DFT results

amorphous Ga2O3, O atom (bonded to 3 Ga; 2.89 Å from the defect) at an O vacancy holding one H (charge -1; as H on metal; the missing O was bonded to 3 Ga; nearest metals Ga at 1.5 Å, Ga at 1.7 Å, Ga at 2.2 Å, Ga at 2.9 Å and Ga at 3.4 Å)
functional: r²SCAN
remark: not checked against measurements; a learned potential made the glass; metals trap two of the electrons, and in HSE06 such forms are almost never as stable as charge +1; includes a lasting rearrangement of the glass; without the cell's charged background, about 0.2 eV higher per unit of positive charge; with the core hole its sign may differ
initial-state O 1s binding-energy shift (relative to its element's mean in the defect-free film): 0.07 eV
initial-state O 1s binding-energy shift (relative to the same atom without the defect): 0.19 eV

nitrogen incorporated in place of oxygen in an amorphous InGaZnO4 network quenched at 3 kelvin per picosecond, O site originally coordinated by Zn (1.97 Å) and three In (2.10, 2.27 and 2.45 Å)
functional: DD-PBE0
remark: a learned potential made the glass; not checked against measurements, and a related check on crystals missed; one site in one model
reaction energy of filling the O vacancy (negative if favourable) (from ½N2, charge 0 when empty and -1 when filled, Fermi level at the conduction band minimum): 0.06 eV
reaction energy of filling the O vacancy (negative if favourable) (from ½N2, charge +2 when empty and -1 when filled, Fermi level at the conduction band minimum): -0.66 eV

aqueous conversion of [Si(C7H4O3)(OH)3]⁻ (trigonal bipyramidal, singlet, ligand bound by 1 carboxyl O and 1 phenolic O) to [SiO(C7H4O3)(OH)]⁻ (tetrahedral, singlet, ligand bound by 1 carboxyl O and 1 phenolic O), balanced by liquid water; ligand, in any protonation state: salicylate
functional: PBE0-D3(BJ)/SMD//B3LYP-D4 with no outer waters
remark: not checked against measurements
standard Gibbs energy change at 25 °C: 23.2 kJ/mol

amorphous indium gallium oxide with an atomic In:Ga ratio of 1:1, O atom (bonded to 3 In; 3.05 Å from the defect) at an O vacancy holding two H (charge +2; as one H on metal and a hydroxyl; the missing O was bonded to 1 In and 2 Ga; nearest metals Ga at 1.8 Å, Ga at 1.9 Å, In at 2.4 Å, Ga at 3.4 Å and In at 3.8 Å)
functional: r²SCAN
remark: such values missed their lab check; a learned potential made the glass; the sign means little, as η is near 1
quadrupole coupling C_Q of ¹⁷O: 3.62 MHz
field-gradient asymmetry η: 0.90

initially bare m-HfO2(-111) after substitution of 1.5 O/nm² by 2 Cl per O removed, removal of one surface atom as HfCl4(g), lateral cell area of 1.31 nm²
functional: HSE06//r2SCAN+rVV10
remark: not checked against measurements; an upper bound
removal energy (at the easiest site found, with any ligands taken from the surface): 6.81 eV

the gas-phase ion-pair formation e⁻ + ZrCpMe3 → ZrMe3⁺ + Cp⁻ + e⁻
functional: PBE0-D3(BJ)//ωB97X-D3(BJ)
remark: not checked against measurements
thermochemical threshold energy at 0 K: 8.87 eV

non-crystalline In–Ga–Zn oxide with [In]:[Ga]:[Zn] = 2:1:1, O atom (bonded to 2 In and 1 Ga; 4.00 Å from the defect) at interstitial H (charge -1; as H on metal; nearest metals In at 1.9 Å, In at 1.9 Å, In at 2.9 Å, Zn at 3.3 Å and Ga at 3.4 Å)
functional: r²SCAN
remark: such values missed their lab check; a learned potential made the glass; usually not the lowest form at this charge
quadrupole coupling C_Q of ¹⁷O: 5.07 MHz
field-gradient asymmetry η: 0.47

wurtzite ZnO, Bi_Zn defect, lowest-energy structure taken separately for each charge
functional: DD-r2SCAN
remark: not checked against measurements
lowest principal value of the elastic dipole (positive if it expands the crystal) (charge +1, Fermi level at the valence band top): 13.4 eV
middle principal value of the elastic dipole (positive if it expands the crystal) (charge +1, Fermi level at the valence band top): 14.8 eV
highest principal value of the elastic dipole (positive if it expands the crystal) (charge +1, Fermi level at the valence band top): 14.8 eV

clean Cu(111), one impact of a neutral 5 eV H atom, normal incidence, impact parameters 0.71 and 1.90 Å to two top-layer Cu atoms, slab at 0 K, depth measured from the topmost host atom, positive inward
functional: r2SCAN molecular dynamics
remark: one trajectory, not a mean; leaves out the loss to the electrons, which may be larger
depth of the projectile (at 0.3 fs): -2.76 Å
depth of the projectile (at 2.2 fs): -2.13 Å
depth of the projectile (at 4 fs): -1.49 Å
depth of the projectile (at 5.8 fs): -0.87 Å
depth of the projectile (at 6.7 fs): -0.63 Å
depth of the projectile (at 8 fs): -0.46 Å

isolated system of one neutral mercury atom and one neutral lead atom, pair potential normalized to the Coulomb repulsion of the bare nuclei, lowest electronic state obtained
functional: scalar-relativistic r2SCAN
remark: not checked against measurements
screening function (1 Å apart): 0.00440
screening function (1.1 Å apart): 0.00313

one excess Cu atom in hydrogenated a-SiCN at 39 at.% H, charge q = +1, EF − E_VBM = Eg/2, mean of the per-cell minimum-energy sites
functional: r²SCAN
remark: not checked against measurements; the glass is a bond-switching model; the glass settled further in some cells
solution energy (against bulk Cu): 2.06 eV
solution energy (against a free Cu atom): -1.84 eV

surface reaction CH2N* → CH2* + N* on the Ni-terminated δ-Ni2Si(100) surface (axes b < a < c)
functional: RPBE//rev-vdW-DF2
activation barrier from the adsorbed reactant: 1.54 eV

gaseous SnH(NMe2)2, name: bis(dimethylamido)hydridotin
functional: ωB97M-V//ωB97X-D3(BJ)
remark: spin-contaminated
N 2p share of the orbital emptied by vertical ionization: 44 %
Sn 5p share of the orbital emptied by vertical ionization: 25 %
H 1s share of the orbital emptied by vertical ionization: 14 %
Sn 5s share of the orbital emptied by vertical ionization: 12 %
root-mean-square radius of the orbital emptied by vertical ionization: 2.1 Å

surface dissociation step SiICH2CHCH2* + * → SiCH2CHCH2* + I* on Ni/Si-terminated NiSi(111)
functional: r2SCAN+rVV10//rev-vdW-DF2
remark: not checked against measurements; the surface itself rearranges; a pose that displaces a surface atom is lower
reaction energy (each species adsorbed separately): -0.39 eV

adsorbed NH3 on Co/Si-terminated CoSi2(110)
functional: r2SCAN+rVV10//rev-vdW-DF2
remark: the same calculation in rev-vdW-DF2 missed its lab check
adsorption energy (negative if bound): -1.14 eV

atomic H adsorbed on chlorinated rutile TiO2(110), with 2.6 terminal Cl and 2.6 bridging Cl per nm², θ = 0.87 nm⁻²
functional: RPBE-D3//r2SCAN+rVV10
remark: not checked against measurements; a self-trapped state could be lower; the gap nearly closes, so it's sensitive to the cell and method; depends on the slab's thickness
adsorption energy (negative if bound): -2.68 eV
adsorption energy (against half a free H2 molecule): -0.40 eV

SiH4 on bare h-La2O3(0001), molecularly adsorbed at 0.83 per nm²
functional: r2SCAN+rVV10
remark: not checked against measurements
adsorption energy (negative if bound): -0.57 eV

Ta(NMe2)5 adsorbed on AlN(0001), with NH2 on three in four of the top Al atoms and NH3 on the rest, molecularly adsorbed at 1.00 per nm²
functional: r2SCAN+rVV10
remark: not checked against measurements; the slab has an unscreened polarization field
adsorption energy (negative if bound): -0.83 eV

ordered Hf0.5Zr0.5O2 [Pc, no. 7], W_Hf defect, net magnetization 1 μB (q = -3), 0 μB (q = -4)
functional: DD-r2SCAN
mass-weighted displacement ΔQ between the charge states (-3/-4): 7.36 amu^½ Å
largest displacement of an atom between the charge states (-3/-4): 0.46 Å

alpha-quartz SiO2 [P3221], interstitial B, charge -1, C1 symmetry
functional: r²SCAN
bond length B-O (at the defect): 1.314 Å
net spin moment: 0 μB

CH + O⁻ channel of DEA to gaseous HCO
functional: r2SCAN-D4//ωB97X-D3(BJ)
remark: not checked against measurements
thermochemical threshold energy at 0 K: 7.03 eV

the gas-phase dissociation GaMe2(vinyl)⁺ → GaMe2 + C2H3⁺
functional: ωB97M-V//ωB97X-D3(BJ)
remark: not checked against measurements
dissociation energy at 0 K: 3.42 eV

MoO2Br2 adsorbed on Si-terminated tetragonal MoSi2(112)
functional: rev-vdW-DF2
remark: some starts fell apart, so it may be short-lived
zero-point energy change on adsorption: 0.02 eV
net Bader charge on the adsorbate: -1.99 e
work function change on adsorption (one adsorbate per 1.24 nm²): 0.59 eV
highest harmonic wavenumber of the adsorbate: 650 cm-1

oxidative addition Rh(acac)(g) + H2(g) → RhH2(acac)(g), acac: acetylacetonate
functional: r2SCAN-D4//ωB97X-D3(BJ)
remark: the same calculation in ωB97M-V missed its lab check on activation energies; a ground state's spin is unsure
transition-state enthalpy at 298 K (relative to the separated reactants, triplet path, step 2 of 2): -77.4 kJ/mol